According to PBEsol, RhAl2Cu2 (P4/m) has a formation energy from the elements of -0.44 eV atom⁻¹.
According to WC, BaNiGa2 (R-3m) (remark: doubtful: it includes the strain energy of another functional's geometry) has a formation energy from the elements of -0.41 eV atom⁻¹.
According to HSE06, Ga5NP4 (I-4) has a formation energy from the elements of -0.44 eV atom⁻¹.
According to HSE06, Mg3La3PdIn2 (P-62m) (remark: doubtful: it includes the strain energy of another functional's geometry) has a formation energy from the elements of -0.59 eV atom⁻¹.